Computed values

[PET-MAD-S 1.6 (machine-learned potential)] monoclinic Ge5C [No. 4]: lowest optical phonon at the zone centre (negative if imaginary) = 52.83 cm⁻¹
[LDA] monoclinic V4I3Br5 [No. 8] (remark: not the ground state): largest spin moment on one atom = 2.954 μB
[PBEsol] orthorhombic Mg2Zn3O5 [No. 44]: static dielectric constant = 8
[rVV10] trigonal TiSn3S3Se5 [No. 156]: computed smallest direct gap = 0.391 eV
[PBEsol] trigonal MgCdZn2Se4 [No. 156]: bulk modulus = 55 GPa
[PBEsol] CrCo5 [Cmmm] (remark: doubtful): density of states within about 0.2 eV of the Fermi level = 1.334 states/eV per atom, spin polarisation near the Fermi level = -35.19 %, shear modulus (Hill average) = 134.6 GPa, Young's modulus (Hill average) = 334.8 GPa, largest spin moment on one atom = 1.451 μB, Poisson's ratio (Hill average) = 0.244
[PBEsol] cubic La7In [No. 225]: formation energy = -0.1 eV/atom
[GFN1-xTB (tight binding)] tetragonal In6P2As3Sb [No. 115] (remark: without LO-TO splitting): highest zone-center phonon = 338 cm-1
[HSE06] rhombohedral CaMn3O6 [No. 146] (remark: without LO-TO splitting): highest zone-center phonon = 700 cm-1
[r²SCAN] cubic HfFeIrGa [No. 216]: density = 14.18 g/cm³, mean distance to the nearest neighbour = 2.663 Å, lattice constant a = 6.149 Å, mean distance from the Ga site to its 8 nearest neighbours = 2.663 Å
[HISS] B2 CoAl, under +1.2% shear between [110] and [001]: density of states within about 0.2 eV of the Fermi level = 0.177 states/eV per atom, mean Fermi velocity = 3.652 10⁵ m/s, energy relative to the unstrained cell = 0.909 meV/atom, shear stress = 2.227 GPa
[HSE06] triclinic HfScAu8Zn2 [No. 2]: density of states within about 0.4 eV of the Fermi level = 0.284 states/eV per atom
[HSE06] Ag3Ga [Pm-3m] (remark: without LO-TO splitting): highest zone-center phonon = 155 cm-1
[HSE06] tetragonal ScPd2Ag [No. 123]: computed band gap = 0.0 eV
[PET-MAD-S 1.6 (machine-learned potential)] rhombohedral RaSrBiAsO6 [No. 146]: shear modulus (Hill average) = 32.94 GPa, Young's modulus (Hill average) = 91.27 GPa, elastic constant C11 = 182.4 GPa, elastic constant C12 = 112.2 GPa, elastic constant C13 = 98.59 GPa, elastic constant C33 = 209.1 GPa
[HSE06] hexagonal Nb3C2As [No. 194]: density of states within about 0.4 eV of the Fermi level = 0.422 states/eV per atom
[PET-OMat-S (machine-learned potential)] quaternary Heusler MnCoNiSn: formation energy = -0.1 eV/atom
[PBEsol] La3P2Te [Immm]: density of states within about 0.2 eV of the Fermi level = 0.326 states/eV per atom, shear modulus (Hill average) = 40.51 GPa, Young's modulus (Hill average) = 102.5 GPa, Poisson's ratio (Hill average) = 0.265, longitudinal speed of sound in a polycrystal = 4.648 km/s, transverse speed of sound in a polycrystal = 2.628 km/s
[r²SCAN] rhombohedral Sr2NiCu [No. 160] (remark: doubtful): mean Fermi velocity = 4.024 10⁵ m/s
[HSE06] tetragonal NbMoSi4 [No. 123] (remark: without LO-TO splitting): highest zone-center phonon = 424 cm-1
[BEEF-vdW] orthorhombic TiMoAl2 [No. 44]: density of states within about 0.2 eV of the Fermi level = 0.742 states/eV per atom, mean Fermi velocity = 2.549 10⁵ m/s
[PBEsol] monoclinic Fr3AtI2Br3Cl3 [No. 8] (remark: doubtful): hole mass (harmonic mean over directions) = 1.340 m_e
[r²SCAN] orthorhombic ZrRhPtAu [No. 47]: volume = 16 Å³/atom
[PET-OMAD-S (machine-learned potential)] trigonal AlBP2 [No. 156], under uniaxial strain of +0.5% in the [1-100] direction: mean lattice thermal conductivity at 300 K = 55.62 W/(m K), lattice thermal conductivity across the c axis at 300 K = 58.80 W/(m K), lattice thermal conductivity along the c axis at 300 K = 49.24 W/(m K), mean lattice thermal conductivity at 300 K with a single isotope of each element = 56.41 W/(m K)
[PBEsol+D3(BJ)] Cs2RbTlF4 [P2/m]: electron effective mass = 0.59 m_e
[SCAN+rVV10] monoclinic CaGeTe2 [No. 6]: formation energy = -0.9 eV/atom
[MACE-MPA-0+D3(BJ) (machine-learned potential)] trigonal InSiTe3 [No. 162], +2.4% (0001) biaxial strain: volume = 32 Å³/atom
[PBEsol+D3(BJ)] orthorhombic Sr4Au4As3P [No. 44], -1.5% (001) biaxial strain (remark: doubtful: the gap is so narrow that the bands may be crossed or inverted): computed smallest direct gap = 0.166 eV
[rVV10] NaAlI4 [I-4] (remark: doubtful: it includes the strain energy of another functional's geometry): formation energy = -1.2 eV/atom
[HISS+SOC] tetragonal NbMoRhAl [No. 99]: computed band gap = 0.0 eV
[DD-RSH-CAM+SOC] orthorhombic CsRb4Cl5 [No. 71]: computed smallest direct gap = 8.707 eV
[rev-vdW-DF2] hexagonal HfZrMoN3 [No. 187]: density of states within about 0.4 eV of the Fermi level = 0.542 states/eV per atom